| formula | case | functional | remark | stable charge state at the a-La₂O₃ VBM [e] | q at E_F = E_CBM of amorphous La₂O₃ [e] |
|---|---|---|---|---|---|
| an O vacancy near the interface of amorphous La2O3 on amorphous HfO2 | 1.5 Å into the amorphous La2O3 from interface 2, at a site bonded to 1 Hf + 2 La | TASK | one site in one model; shallow levels aren't counted; a lower structure may be missing | 2 | 0.00 |
| H interstitial near the amorphous La₂O₃/amorphous SiO₂ interface | distance to interface 2 = 1.6 Å, in a-La₂O₃, local coordination 1 La + 1 O at q = +1, 4 La at q = -1 | HISS | one site in one model; shallow levels aren't counted; includes a wider rearrangement of the stack; its depth differs with its charge | 1 | -1 |